Calculated properties

At the HISS level, Sc4S3 [Cmmm] shows an electronic density of states near the Fermi level (within about 0.4 eV) of 0.411 states/eV per atom.

At the r2SCAN level, a Mn atom occupying a Cu lattice site (next to 10 Cu and 2 Ni) in Cu$_{8}$Ni [I4/mmm] (sublattice concentration 1/24) shows an electronic density of states near the Fermi level (within about 0.4 eV) of 0.346 states/eV per atom, a DOS spin polarization near E$_{F}$ of -2.12 %, a total magnetic moment per cell of 4.229 μ_B and a maximum site-projected spin moment of 3.868 μ_B.